{"formula": "PdPt7Si4", "sg": "I-42m", "xc": "MACE-MPA-0 (machine-learned potential)", "remark": "doubtful", "ΔE_mix vs. I4/mmm Pt2Si and I4/mmm Pd2Si [meV/atom]": -5.312}
{"formula": "NaLi3TiS4", "sg": "P-43m", "xc": "GGA-PBEsol", "theoretical smallest direct gap [eV]": 2.871}